First-principles data

anatase TiO2(001) hydroxylated to 4.7 terminal OH groups/nm², surface Ti atom (bonded to 4 O, and to O of the adsorbate; 1.6 Å below the adsorbate-free surface's top heavy atom) beside the adsorbed product of the step OH* + HCOOH → O2CH* + H2O, 0.78 nm⁻² coverage by PBEsol ΔSCF on r²SCAN+rVV10 geometries (remark: the real surface's full reconstruction is left out; the product may have lower forms; less sure for a transition metal in a compound) => binding energy offset of the titanium 2p3/2 photoemission peak from the substrate's own peak -0.33 eV
a single Pt adatom on Ru(10-10) by transition-state theory on RPBE with PBEsol's prefactor (remark: the same calculation in r2SCAN+rVV10 missed its lab check on barriers; the slab's magnetism may be an artefact) => jump rate per path along the easiest diffusion direction at 25 °C 1.2e+06 s⁻¹, jump rate per path along the easiest diffusion direction at 100 °C 2.8e+07 s⁻¹, jump rate per path along the easiest diffusion direction at 250 °C 1e+09 s⁻¹, jump rate per path along the easiest diffusion direction at 400 °C 7.5e+09 s⁻¹
ZrSi2 (Cmcm), Ar bound to the Zr vacancy, Ar coordinated by 10 Si by RPBE on rescaled r²SCAN geometries (remark: not checked against measurements) => ZPE-uncorrected E_bind(Ar_i–vacancy) with attraction taken as positive 3.36 eV, E_b(Ar–vacancy) for interstitial Ar (positive = bound, incl. r²SCAN ZPE) 3.36 eV
HfO2(001) (monoclinic, aminated, 3.8 bridging NH2 + 3.8 bridging OH per nm²), surface Hf atom (bonded to 5 O and N, and to Cl of the adsorbate; 1.2 Å below the adsorbate-free surface's top heavy atom) beside intact adsorbed BCl3, 0.95 nm⁻² coverage by PBEsol ΔSCF on r²SCAN+rVV10 geometries (remark: its lab check passed, but had no case like this; the surface is metastable, as it has a lower form; less sure for a transition metal in a compound) => binding energy offset of the hafnium 4f7/2 photoemission peak from the substrate's own peak 0.23 eV
4H-SiC, complex formed by substitutional As on the Si site and substitutional Mg on the Si site, 4H polytype, charge 0, spin 1/2, on the quasi-cubic site of Si and the quasi-cubic site of Si, about C1 symmetry, nucleus: Si with 4 C at 1.85 to 1.89 Å, 1.85 Å from the atom with the most spin, the lower in isotropic coupling's size of 2 such by hybrid DFT (HSE06) => Voronoi spin population of the atom 0.003 electrons, net s-electron spin within the atom's projector augmented-wave sphere -0.003 electrons, spin-up minus spin-down p occupation in the atom's PAW sphere -0.007 electrons, d-orbital spin population in the atom's PAW sphere 0.010 electrons
wurtzite InN, substitutional Si on the N site by r²SCAN with HSE06 band edges (remark: an unsure finite-size correction; this method missed its lab check) => (2+/4+) transition level above the valence band 0.65 eV, (2+/4+) transition level below the conduction band 0.03 eV
SiO2 on Si0.75Ge0.25(110) coherently strained to Si, Si dangling bond (backed by three Si, a centre of the Pb family) near the interface, 0.7 Å into the Si0.75Ge0.25 from interface 2, total charge 0, reaction: Si• + H2O → Si-OH + H by hybrid DFT (HSE06) (remark: one path at one site in one model; the bonds that change differ from those named; the released atom ends up bonded, not free; the products have a lower arrangement; not checked against measurements) => reverse activation energy 0.60 eV
cubic diamond (C), W at a substitutional site, spin-polarized, total moment 1 μB at charge state -1 and 0 μB at charge state -2, not the lowest-energy structure but a metastable one at charge state -1 by DD-r²SCAN => (2-/-) double acceptor level above the valence band 3.40 eV, (2-/-) double acceptor level below the conduction band 2.18 eV
amorphous Ga2O3, O atom (bonded to 3 Ga at 1.85 to 1.94 Å), defect-free, quenched sample 8 by r²SCAN with semicore states (remark: such values missed their lab check; a learned potential made the glass) => ¹⁷O QCC (C_Q) 5.14 MHz
the gas-phase protolysis MoF6 + HBr → MoBrF5 + HF by ωB97X-D3(BJ) => entropy change of the reaction at 298 K and 1 bar 11.1 J/(mol K), zero-point energy correction to the reaction enthalpy 4.0 kJ/mol
HfO2 with the monoclinic P21/c structure and dual cation substitution by Sr (3.12%) and Nb (6.25%), stress-free, Hf29Nb2SrO64 SQS supercell, one configuration by HSE06 on r²SCAN+rVV10 geometries (remark: not checked against measurements) => HOMO offset relative to the polar orthorhombic Pca2_1 phase, with levels aligned at the anions -0.02 eV, conduction band minimum relative to that of the polar Pca21 phase (aligned at the anions) 0.00 eV
indium gallium oxide (amorphous, 1 In per 5 Ga), Ga atom (neighbours O at 1.86, 1.89, 1.91, 2.03 and 2.08 Å; nearest metal Ga at 3.03 Å; 2.99 Å from the defect) at an O vacancy (charge +2; the missing O was bonded to 3 Ga; nearest metals Ga at 1.9 Å, Ga at 2.2 Å, Ga at 2.8 Å, Ga at 3.0 Å and Ga at 3.3 Å) by HSE06 ΔSCF on r²SCAN geometries (remark: not checked against measurements; a learned potential made the glass; includes a lasting rearrangement of the glass; without the cell's charged background, about 0.2 eV higher per unit of positive charge) => E_B(Ga 2p) − ⟨E_B(Ga 2p, defect-free film)⟩ -0.81 eV